Computed values

| Crystal | System | Functional | Remark | Result |
|---|---|---|---|---|
| amorphous InGaZnO4 of low density (5.24 g/cm³) | O atom (neighbours Ga at 1.89 Å (which has 4 O), Zn at 1.89 Å (2 O), Zn at 1.97 Å (4 O); 3.33 Å from the defect) at an O vacancy (charge +1; the missing O was bonded to 2 In and 1 Zn; nearest metals Zn at 1.9 Å, In at 2.3 Å, In at 2.5 Å, Ga at 3.1 Å and Ga at 3.8 Å) | r2SCAN | a learned potential made the glass; this form is never the stable one in HSE06 | local s spin magnetization inside the PAW sphere 0.006 electrons; p spin population ρ_p inside the atom's PAW sphere 0.040 electrons |
| amorphous Ga2O3 | H atom (neighbours Ga at 1.55 Å (which has 4 O); nearest O at 2.61 and 2.65 Å) at an O vacancy holding one H (charge 0; as H on metal; the missing O was bonded to 3 Ga; nearest metals Ga at 1.7 Å, Ga at 1.9 Å, Ga at 2.5 Å, Ga at 3.3 Å and Ga at 3.3 Å) | HSE06 on r²SCAN geometries | a learned potential made the glass; this form is never the stable one in HSE06 | local s spin magnetization inside the PAW sphere 0.026 electrons |
| amorphous oxide of Ga and Zn in the atomic ratio 5:1 | Ga atom (neighbours O at 1.82, 1.83, 1.87 and 1.88 Å; nearest metal Ga at 2.97 Å; 4.37 Å from the defect) at an O vacancy (charge +1; the missing O was bonded to 3 Ga; nearest metals Ga at 1.8 Å, Ga at 1.9 Å, Ga at 2.9 Å, Zn at 3.7 Å and Ga at 3.7 Å) | HSE06 on r²SCAN geometries | a learned potential made the glass; this form is never the stable one in HSE06 | local s spin magnetization inside the PAW sphere 0.003 electrons; p spin population ρ_p inside the atom's PAW sphere 0.003 electrons; d contribution to the atomic spin moment inside the PAW sphere 0.001 electrons |
| amorphous indium gallium zinc oxide with an atomic ratio of In:Ga:Zn = 2:3:1 | Zn atom (neighbours O at 1.91, 1.97, 2.03, 2.09 and 2.47 Å; nearest metal In at 2.91 Å; 4.85 Å from the defect) at an O vacancy (charge +1; the missing O was bonded to 2 In and 1 Ga; nearest metals In at 1.7 Å, Ga at 1.8 Å, In at 2.5 Å, Ga at 2.9 Å and Zn at 3.0 Å) | HSE06 on r²SCAN geometries | a learned potential made the glass; this form is never the stable one in HSE06 | local s spin magnetization inside the PAW sphere 0.003 electrons; p spin population ρ_p inside the atom's PAW sphere 0.003 electrons; d contribution to the atomic spin moment inside the PAW sphere 0.001 electrons |
| amorphous indium gallium zinc oxide with an atomic ratio of In:Ga:Zn = 3:1:2 | O atom (neighbours Zn at 1.98 Å (which has 4 O), Zn at 1.99 Å (4 O), In at 2.12 Å (5 O), In at 2.20 Å (4 O); 2.84 Å from the defect) at an O vacancy (charge +1; the missing O was bonded to 4 In; nearest metals In at 1.9 Å, In at 2.2 Å, In at 2.3 Å, In at 2.4 Å and Ga at 3.4 Å) | r2SCAN | a learned potential made the glass; it may ionize in a larger cell | local s spin magnetization inside the PAW sphere 0.010 electrons; p spin population ρ_p inside the atom's PAW sphere 0.084 electrons |